DFT results

| crystal | symmetry | system | theory | remark | result |
|---|---|---|---|---|---|
| MgSc₂C | R-3m | - | MACE-MPA-0 (machine-learned potential) | without LO-TO splitting | highest zone-center phonon 407 cm⁻¹ |
| NaBaLaBr6 | P3 | - | MACE-MPA-0 (machine-learned potential) | - | lowest optical phonon at the zone centre (negative if imaginary) 51.69 cm⁻¹ |
| ZnTi | P4/nmm | - | DFT-r2SCAN | - | phonon-limited resistivity at 300 K 48 μΩ cm |
| NbRhIr₂ | P4/mmm | - | rSCAN | - | density of states within about 0.2 eV of the Fermi level 0.392 states/eV per atom; mean Fermi velocity 6.358 10⁵ m/s |
| HfV₄Mo₃ | P4/mmm | - | DFT-r2SCAN | - | density of states within about 0.2 eV of the Fermi level 1.166 states/eV per atom |
| TiTa₂AlC₂ | P6₃/mmc | - | DFT-r2SCAN | - | density 9.876 g/cm³; mean distance to the nearest neighbour 2.273 Å; lattice constant a 3.082 Å; lattice constant c 18.84 Å; mean distance from the Ta site to its 3 nearest neighbours 2.149 Å |
| BaGaSiF | P4/nmm | - | DFT-r2SCAN | - | density 4.856 g/cm³; mean distance to the nearest neighbour 2.602 Å; lattice constant a 4.211 Å; lattice constant c 9.804 Å; mean distance from the Ga site to its 4 nearest neighbours 2.577 Å |
| ordered K₀.₅Rb₀.₅HI₂ | I422 | - | BEEF-vdW | - | hole mass (harmonic mean over directions) 0.974 m_e; shear modulus (Hill average) 4.58 GPa; Young's modulus (Hill average) 11.72 GPa; highest zone-centre vibration of the computed cell 652.6 cm⁻¹; Poisson's ratio (Hill average) 0.280; longitudinal speed of sound in a polycrystal 2.116 km/s |
| 3R-tantalum diselenide | - | 6 GPa | vdW-DF-cx | - | density of states within about 0.2 eV of the Fermi level 0.775 states/eV per atom; mean Fermi velocity 2.927 10⁵ m/s |
| MgMo₂O₄ | Fd-3m | - | DFT-PBEsol | - | volume 11 Å³ per atom |
| TiRhPtAl | I-4m2 | at the lattice parameters of TiCoPtAl | DFT-r2SCAN | without LO-TO splitting | highest zone-center phonon 374 cm⁻¹ |
| Al₈C₂S₇O | Cm | - | DFT-HSE06 | - | computed band gap 3.1 eV |
| YHBr₂ | P6₃/mmc | - | PET-OMAD-S+D3(BJ) (machine-learned potential) | - | formation energy -1.8 eV per atom |
| Nb4InC2S | P-6m2 | - | DFT-r2SCAN | - | density of states within about 0.2 eV of the Fermi level 0.381 states/eV per atom |
| CsScTe2 | R3m | - | M05 | - | computed smallest direct gap 2.857 eV |
| ordered MgSe₀.₅Te₀.₅ | I-42d | (100) in-plane biaxial strain of +1.5% | WC | - | energy relative to the unstrained cell 1.398 meV/atom; mean in-plane stress, positive in tension 0.500 GPa |